| crystal | system | functional | remark | ECN of Ti | largest deviation of Ti from its ideal lattice site [angstrom] | largest deviation of N from its ideal lattice site [angstrom] | largest deviation of O from its ideal lattice site [angstrom] |
|---|---|---|---|---|---|---|---|
| Sb/N co-substituted rutile TiO2 (1 Ti-site Sb and 1 O-site N per 8 f.u.) | energetically preferred among the configurations studied, mechanically free, space group No. 44 (Imm2) | r2SCAN+rVV10 | not checked against measurements | 5.8 | 0.11 | 0.01 | 0.06 |